Simulation summary

NbTiMo4 (space group Cmmm) was studied in SevenNet-l3i5 (machine-learned potential), where its formation energy per atom equals -0.2 eV per atom.
Within r²SCAN, RbAlSi (space group P63/mmc, #194) is found to have a formation energy per atom of -0.1 eV per atom.
ZrNbSi2As2 (space group P4mm, #99) was studied in r²SCAN, where its formation energy per atom equals -0.7 eV per atom.
ordered Ga0.25Al0.75N (space group C2/m, #12) was studied in MS2 (remark: doubtful: it includes the strain energy of another functional's geometry), where its formation energy per atom equals -1.0 eV per atom.